Computed values

crystal; case; theory; remark; result
sandwich of non-crystalline HfO2 between TiN(001) slabs (oxygen content raised by 5.2 atoms per nm²); "added O atom (bonded to 2 Hf at 1.88 to 1.95 Å with an angle of 137°; 4.3 Å into the amorphous HfO2 from the electrode's outer plane) at interstitial O (4.3 Å into the amorphous HfO2 from the electrode's outer plane) in a stack"; r²SCAN; "one small model of the interface; the stack has a lower, rebuilt form; includes a wider rearrangement of the stack; atoms move off their sites"; "q_Bader(O) in the ground state -1.23 e; electron gain Δn at the core-hole site (bands within ~1 eV of E_F) 0.00"
Si(100)-(2×1), with one OH and one H on each dimer, and every OH on the same side of the row; "surface O atom (bonded to H and Si, and to B of the adsorbate; level with the adsorbate-free surface's top heavy atom) beside intact adsorbed BH3, coverage 0.85 per nm²"; r2SCAN on r2SCAN+rVV10 geometries; -; "ground-state q_Bader(O) -1.50 e; q_Bader(O) with the core hole (hole charge included) -0.92 e"